Calculated properties

Task: estimate the SOGGA result for the (110) surface of Co2Pt2Cu (#44) (4.3 Å film).
Answer: total magnetic moment per atom 0.9 μB per atom

Q: What does PBEsol give for Heusler CrRu2Sn (remark: not the ground state)?
A: The total magnetic moment per atom is 0.5 μB per atom.